a 4-atom Bi cluster on Mo(110), with half a layer of O in threefold hollows (2×1), lowest flat-lying form by r²SCAN+rVV10 (remark: the flat form isn't level) => shortest Bi-Bi distance within the cluster 3.03 Å, shortest distance to a surface O atom 2.20 Å, net Bader charge on the cluster 0.52 e, net Hirshfeld spin moment on the cluster 0.0 μB, adhesion energy against the free cluster frozen in this shape (positive if bound) 6.26 eV